DFT results

formula, symmetry, theory, lattice parameter along the a axis [Å], c-axis lattice parameter [Å], observed
Ca4IrO6, R-3c, DFT (r2SCAN), 9.345, 11.19, "a = 9.303, c = 11.086 Å (K4CdCl6 type)"